compound	space group	case	method	remark	result
SiTa<sub>5</sub>	Cmmm	-	r2SCAN	-	electron-phonon interaction constant λ<sub>el</sub>-ph 0.44; relative contribution of the three lowest phonon branches to λ 30 %; T<sub>c</sub> 0.49 K; superconducting Tc from anisotropic theory 0.48 K; critical temperature T<sub>c</sub> estimated with McMillan's equation 0.56 K; critical temperature T<sub>c</sub> estimated with the Allen–Dynes equation 0.57 K
ZrNBr	Pmmn	at 300 K	r2SCAN+rVV10	-	median free path of the heat carriers 16 nm; median heat-carrier speed 3.0 km/s; κ-weighted median phonon relaxation time 6.1 ps
MgNb2O4	Pbcm	-	r2SCAN + spin-orbit coupling	-	undoped electrical conductivity over relaxation time along the a axis at 900 K 0.00091 ×10¹⁸ per Ω m s; σ<sub>bb</sub>/τ at zero doping and T = 900 K 0.00093 ×10¹⁸ per Ω m s; σ<sub>c</sub>/τ (undoped, 900 K) 0.00093 ×10¹⁸ per Ω m s
PScSe<sub>4</sub>	C2/m	for T = 600 K	r2SCAN+rVV10	-	median free path of the heat carriers 6.8 nm; median heat-carrier speed 1.5 km/s; κ-weighted median phonon relaxation time 4.5 ps
CoO<sub>8</sub>Sr<sub>4</sub>Ta	Cmmm	-	r2SCAN+U	-	frequency ω of the strongest infrared-active mode 409 cm⁻¹; integrated molar absorption coefficient of the strongest IR band 2548 km/mol; sum of IR intensities 12548 km/mol; ω<sub>LO</sub>,max 761 cm⁻¹
PrRbS<sub>2</sub>	R-3m	for T = 300 K	r2SCAN+rVV10	-	cubic anharmonic force as a percentage of the harmonic force at classical thermal displacements 21; 100 × τ<sub>4ph</sub>⁻¹/τ<sub>total</sub>⁻¹ for heat-carrying modes 10; percentage contribution of tunneling to thermal conductivity 2
CoZrBr6	C2/c	-	r2SCAN+U+rVV10	without LO-TO splitting	ω<sub>max</sub>(Γ) 270 cm⁻¹
AgTeO3	P21/m	electrons	HSE06 + spin-orbit coupling	-	thermoelectric power at 600 K and a carrier density of 1e+18 cm⁻³ -627 uV/K; thermoelectric power at 600 K and a carrier density of 1e+19 cm⁻³ -429 uV/K; thermoelectric power at 600 K and a carrier density of 1e+20 cm⁻³ -234 uV/K; thermoelectric power at 600 K and a carrier density of 1e+21 cm⁻³ -71 uV/K
I<sub>6</sub>PaTi	P-31m	-	r2SCAN+U+rVV10	-	Pa RMS displacement per axis at 0 K 0.037 angstrom; Ti RMS displacement per axis at 0 K 0.053 angstrom; I RMS displacement per axis at 0 K 0.049 angstrom
MnSiZr	Pnma	-	r2SCAN	-	root-mean-square displacement of silicon atoms along a at 298 K 0.066 angstrom; rms displacement of Si along the b axis at 298 K 0.062 angstrom; rms displacement of Si along c at 298 K 0.072 angstrom
AlCr<sub>3</sub>S<sub>8</sub>Zn<sub>2</sub>	R-3m	for T = 300 K	r2SCAN	-	cubic anharmonic force as a percentage of the harmonic force at classical thermal displacements 16; 100 × τ<sub>4ph</sub>⁻¹/τ<sub>total</sub>⁻¹ for heat-carrying modes 4; percentage contribution of tunneling to thermal conductivity 1
FH<sub>6</sub>NaO<sub>6</sub>Te	R3	for T = 300 K	r2SCAN+rVV10	-	frequency ω at which the normalized cumulative κ<sub>L</sub> of 100 nm grains reaches 50% 57 cm⁻¹; frequency ω at which the normalized cumulative κ<sub>L</sub> of 100 nm grains reaches 90% 135 cm⁻¹